Calculations on lead metaniobate in #146 with r2SCAN+SOC yield an energy separation of the spin-split valence bands of 0.00 meV and a spin-orbit-induced spin splitting in the conduction band of 0.00 meV.